Calculated properties

r2SCAN+rVV10 run on slab model of the orthorhombic Pca21 ZrO2 (100) surface (free-standing, 8 cation layers), top and bottom surfaces each with 2 adsorbed H2O per 26 Å² cell, polar direction c (remark: not checked against measurements) finished: mean d(M–O_2c) at the surface = 2.02 Å, Bader partial charge averaged over surface oxygen atoms bridging 2 cations = -1.26 e, mean d(M–O_3c) at the surface = 2.14 Å, Bader partial charge averaged over surface oxygen atoms bridging 3 cations = -1.34 e, ⟨M–OH⟩ bond length for surface OH shared by 2 metal centers = 2.21 Å, average net charge from Bader analysis of surface OH attached to 2 metal centers = -0.70 e
r2SCAN+rVV10 run on a free-standing (011) film of 4 cation layers cut from polar orthorhombic (Pca21) HfO2, polar axis c, bare (remark: not checked against measurements; it may have no barrier to the lower form; only metastable) finished: average M–O_2c bond length on the negative polar face = 2.00 Å, ⟨q_Bader⟩ of O bound to 2 cations at the P− face = -1.25 e, average M–O_3c bond length on the negative polar face = 2.13 Å, ⟨q_Bader⟩ of O bound to 3 cations at the P− face = -1.32 e
r2SCAN+rVV10 run on a free-standing (110) film of 6 cation layers cut from tetragonal (P42/nmc) Hf0.5Zr0.5O2, indexed on a 3.6 × 3.6 × 5.2 Å cell, Hf and Zr in alternate planes, with 1 H2O taken up on each face per 26 Å² cell (remark: not checked against measurements; it may have no barrier to the lower form; only metastable) finished: mean d(M–O_2c) at the surface = 2.02 Å, Bader partial charge averaged over surface oxygen atoms bridging 2 cations = -1.25 e, mean d(M–O_3c) at the surface = 2.13 Å, Bader partial charge averaged over surface oxygen atoms bridging 3 cations = -1.35 e, ⟨M–OH⟩ bond length for surface OH shared by 2 metal centers = 2.17 Å, average net charge from Bader analysis of surface OH attached to 2 metal centers = -0.68 e